PbBi2Se4, sheet
functional: GGA-PBEsol
VBM depth below vacuum: 5.91 eV

LiBr, sheet, +0.8% biaxial strain in its plane
functional: GGA-PBEsol
VBM depth below vacuum: 7.27 eV

Al4TeSeS2, 2D sheet
functional: r2SCAN meta-GGA
remark: doubtful
VBM depth below vacuum: 5.66 eV

AlBN2, 2D sheet
functional: PBE+D3
VBM depth below vacuum: 5.29 eV

As2Se3, 2D sheet, ΔL/L_0 = +2.4% along the in-plane direction orthogonal to a shortest lattice vector, other dimensions clamped
functional: GGA-PBE
VBM depth below vacuum: 5.19 eV

Sb2SSeI2, sheet, +3% biaxial strain in its plane
functional: r²SCAN+D3(BJ)
VBM depth below vacuum: 6.34 eV

GeSnS2Se2, 2D sheet, isotropic in-plane strain of -1.2%
functional: PBE+D3(BJ)
VBM depth below vacuum: 5.66 eV

GeBiSbTe4, 2D sheet, isotropic in-plane strain of -1%
functional: r²SCAN+rVV10
remark: doubtful
VBM depth below vacuum: 4.79 eV

SnGeSeTe, 2D sheet, uniaxial strain ε_xx = +1%, x ∥ shortest lattice vector
functional: HSE06@PBE
remark: doubtful
VBM depth below vacuum: 4.93 eV

GeS, sheet, +1% biaxial strain in its plane
functional: HSE06@PBE
VBM depth below vacuum: 5.56 eV

WSeS, 2D sheet
functional: GGA-PBEsol
remark: doubtful
VBM depth below vacuum: 5.11 eV

Sn2GeZnO4, 2D sheet
functional: HSE06@PBE
remark: doubtful
VBM depth below vacuum: 5.58 eV